rigid-ion Morse (force field) predicts that rhombohedral ordered Mg₀.₅Zn₀.₅O (R3̄m, No. 166) (R3̄m ordering, 38% unlike pairs) has a volume of 9 Å³ per atom. PET-MAD-S 1.6+D3(BJ) (machine-learned potential) gives Y2ScInN4 (R3m) (-1.2% biaxial strain in the (11-20) plane) a volume of 13 Å³ per atom. PBE0@PBE gives rhombohedral SrCdF₄ (R3̄m, No. 166) (at 8 GPa) a computed band gap of 7.4 eV. PBEsol predicts that monoclinic Pt₅CoSi₂Ge (Pm, No. 6) (under biaxial strain of -1% in the (001) plane) has a net moment of 0.0 μB per atom. PBEsol+D3(BJ) gives Na2LiF3 (P-3m1) (+2% biaxial strain in the (0001) plane) (remark: without LO-TO splitting) a top optical phonon of 522 cm⁻¹. r2SCAN gives triclinic Rb₂CrSi₃O₉ (P1, No. 1) a net moment of 0.1 μB per atom. SevenNet-l3i5 (machine-learned potential) gives rhombohedral InGaPAs (R3m, No. 160) an energy of formation of -0.3 eV per atom. optB88-vdW predicts that orthorhombic In₄PAs₂Sb (Amm2, No. 38) (+2.25% shear deformation between [001] and [100]) has an energy relative to the unstrained cell of 1.387 meV/atom and a shear stress of 0.644 GPa. PBE predicts that rhombohedral TiCrO₃ (R32, No. 155) (under biaxial strain of +2% in the (0001) plane) has a largest spin moment on one atom of 2.165 μB, an energy relative to the unstrained cell of 6.916 meV/atom and a mean in-plane stress, positive in tension of 5.530 GPa. vdW-DF-cx gives orthorhombic LuVHg (Fmm2, No. 42) (under biaxial strain of -3% in the (010) plane) a computed band gap of 0.0 eV. LDA predicts that cubic Sn₅C₃ (P4̄3m, No. 215) has a density of states within about 0.2 eV of the Fermi level of 0.137 states/eV per atom, a shear modulus (Hill average) of 52.58 GPa, a Young's modulus (Hill average) of 133.9 GPa, an elastic constant C11 of 151.9 GPa, an elastic constant C12 of 71.66 GPa and an elastic constant C44 of 63.00 GPa. PBE gives tetragonal Y₂Co₂AlAs (P4mm, No. 99) (in the La₂Co₂AlAs lattice) a net moment of 0.2 μB per atom. PBE+U gives orthorhombic Eu₂Sr₃Sn₂P₆ (Pbam, No. 55) a lattice constant a of 12.25 Å, a lattice constant b of 13.81 Å and a lattice constant c of 4.157 Å. PBE gives cubic Ni₂AuSn (Fm3̄m, No. 225) a density of states within about 0.2 eV of the Fermi level of 0.522 states/eV per atom and a mean Fermi velocity of 6.756 10⁵ m/s. PBEsol gives orthorhombic ordered Sn₀.₅Ge₀.₅ (Pmma, No. 51) (uniaxially strained by +1.6% along [100], zero transverse strain) an energy relative to the unstrained cell of 1.746 meV/atom and a uniaxial stress, positive in tension of 1.369 GPa. PBE gives monoclinic Pd₂MnNiO₄ (C2/m, No. 12) (in the Pd₂CoNiO₄ lattice) a net moment of 0.5 μB per atom. PBEsol gives orthorhombic ordered Ge₀.₂₅Si₀.₇₅O₂ (Cmmm, No. 65) (under biaxial strain of +0.8% in the (001) plane) a lattice constant a of 6.036 Å, a lattice constant b of 6.083 Å, a lattice constant c of 5.442 Å, a density of 4.735 g/cm³, a mean distance to the nearest neighbour of 1.779 Å and a shortest distance from Si to its first shell of neighbours of 1.762 Å. PBE predicts that cubic TiO₂ (Fm3̄m, No. 225) has a mean electron mass of 0.75 electron masses. In experiments on TiO2 (anatase, I41/amd), the electron mass is 1 m_e (smallest effective mass, slightly oxygen-deficient). PBEsol gives In2GaAl3N6 (Cm) (+0.8% uniaxial strain along [010]) a lattice constant a of 11.90 Å, a lattice constant b of 3.275 Å, a lattice constant c of 7.784 Å, a density of 5.262 g/cm³, a mean distance to the nearest neighbour of 1.942 Å and a shortest distance from In to its first shell of neighbours of 2.087 Å. r2SCAN predicts that trigonal MoSi₃C₄ (P3m1, No. 156) (+6.75% shear deformation between [112̄0] and [11̄00]) has a density of states within about 0.2 eV of the Fermi level of 0.281 states/eV per atom, an energy relative to the unstrained cell of 21.48 meV/atom and a shear stress of 9.364 GPa. PBE gives monoclinic YIn₃Al₂N₆ (Cm, No. 8) (in the YSc₃Al₂N₆ lattice) a mean distance to the nearest neighbour of 2.044 Å and a mean distance from the In site to its 6 nearest neighbours of 2.287 Å. mBJ predicts that orthorhombic PbZrO₃ (Amm2, No. 38) has a computed smallest direct gap of 3.950 eV. PBE gives tetragonal ScTaO₄ (P4̄m2, No. 115) an energy of formation of -3.1 eV per atom. PBE gives BaTi2HfO6 (P4/mmm) an elastic constant C33 of 338.6 GPa, an elastic constant C44 of 35.74 GPa, a Poisson's ratio (Hill average) of 0.346, a longitudinal speed of sound in a polycrystal of 6.020 km/s, a transverse speed of sound in a polycrystal of 2.917 km/s and an elastic Debye temperature of 425.4 K.